Calculations on Ta₂HfC₃ (#59) with DFT (r2SCAN) yield a formation energy of -0.85 eV per atom. With a learned potential, on a structure that the potential relaxed and DFT didn't, we obtain for Ta₆La₇Te₇ (#123) a volume by a learned potential, on a structure that it relaxed and DFT didn't of 28.14 Å³ per atom, a formation energy by a learned potential, on a structure that it relaxed and DFT didn't of -1.043 eV per atom and an energy above rivals by a learned potential, on a structure that it relaxed and DFT didn't of 199 meV per atom. Calculations on SnHg₂S₄ (#82) with hybrid DFT (HSE06) yield a calculated least direct gap of 1.65 eV. Calculations on InAlCl4 (P212121) with DFT (r2SCAN) yield a bulk modulus of 7 GPa.